r²SCAN with a full core hole run on a-InGaZnO₄ (cooling rate 3 K/ps), O atom (neighbours Ga at 1.88 Å (which has 4 O), Ga at 2.00 Å (5 O), In at 2.18 Å (5 O), In at 2.28 Å (5 O); 2.24 Å from the defect) at an O vacancy (charge 0; the missing O was bonded to 3 In; nearest metals In at 1.7 Å, In at 2.1 Å, In at 2.4 Å, Ga at 2.9 Å and Ga at 3.5 Å), broadening of 1 eV, energy axis shifted so the ZnO peak matches experiment (remark: not checked against measurements; a learned potential made the glass) finished: O K-edge XANES peak height (absolute cross section, peak 1 of 4) = 1.13 Mb, X-ray absorption cross-section σ at the 2nd of 4 O K-edge peaks = 0.86 Mb, O K-edge XAS peak height (absolute cross section, 3rd of 4 peaks) = 0.90 Mb, photoabsorption cross-section σ at O K-edge peak 4 of 4 = 0.45 Mb